compound; system; functional; mean Ta-N bond length [Å]; shortest intermolecular C-H contact [Å]; shortest intermolecular N-H contact [Å]; shortest intermolecular C-C contact [Å]
solid Ta(C5H7N2)5 (C5H7N2 has SMILES Cc1cc(C)[n-]n1); P21/c molecular crystal with 4 formula units in the primitive unit cell; rev-vdW-DF2; 2.127; 2.54; 2.56; 3.34